crystal & space group & functional & result \\
\hline
CaSn4Te5 & I4/mmm & r²SCAN+rVV10 & average Bader charge of Ca 1.47 e; average Bader charge of Sn 0.70 e; average Bader charge of Te -0.85 e \\
monoclinic MnSiF$_6$ (manganese hexafluorosilicate) & P2$_1$/c, monoclinic & r²SCAN+U & average Bader charge of Mn 1.72 e; average Bader charge of Si 3.42 e; average Bader charge of F -0.86 e \\